Compound & Space group & Method & Result \\
\hline
La2Pt2Zn15 & R-3m & DFT-r2SCAN & cell volume per atom 16.4 Å³ per atom \\
Ba$_{3}$Cd$_{2}$As$_{4}$ & C2/m & r2SCAN+rVV10 & DOS at the Fermi level 0.084 per eV per atom \\